The (001) facet of Nd<sub>2</sub>Ni<sub>2</sub>Sn (space group No. 71) (spin-unpolarized) was studied in r2SCAN meta-GGA, where its surface energy equals 1.1 J/m2.
The (101) facet of titania (space group No. 11) was studied in r2SCAN meta-GGA (remark: perhaps lowered by a distortion), where its surface energy equals 0.4 J/m2. In experiments on TiO2 (rutile, P42/mnm), the mean surface energy is 2.2 J/m² (calorimetry).